1. Fe3Ge2(10-11) surface in P-6m2: r2SCAN meta-GGA γ_surf 1.15 J/m^2
2. Zr2V2C3(101) surface in C2/m: r2SCAN meta-GGA γ_surf 2.34 J/m^2
3. AlICl2(100) surface in C2/m: r²SCAN+rVV10 γ_surf 0.12 J/m^2
4. Mn2Pd9Sb(112) surface in P4/mmm: r2SCAN meta-GGA γ_surf 1.46 J/m^2